N_O-H complex near the a-Al₂O₃/a-InGa₃Zn₂O₈ interface, 0.2 Å into the amorphous InGa3Zn2O8 from interface 1 by HISS (remark: one site in one model; a metastable level in HSE06; the passivant doesn't stay bonded at the defect; includes a wider rearrangement of the stack; its depth differs with its charge; the same calculation in HSE06 missed its lab check) -> (+2/+1) charge transition level above the VBM of amorphous InGa₃Zn₂O₈ 2.69 eV
O interstitial near the amorphous HfO₂/amorphous InGa₃Zn₂O₈ interface, 1.1 Å into the amorphous InGa3Zn2O8 from interface 1, bonded to 1 Hf + 1 O at charge +2, bonded to 1 Ga + 1 Hf + 1 In at charge -2 by hybrid DFT (HSE06) (remark: one site in one model; a metastable level; includes a wider rearrangement of the stack; not converged with the cell's size; this method missed its lab check) -> (-1/-2) charge transition level above the VBM of amorphous InGa₃Zn₂O₈ 1.15 eV, (-1/-2) charge transition level below the CBM of amorphous InGa₃Zn₂O₈ 1.71 eV, (-1/-2) charge transition level above the VBM of amorphous HfO₂ 0.63 eV, (-1/-2) charge transition level below the CBM of amorphous HfO₂ 4.93 eV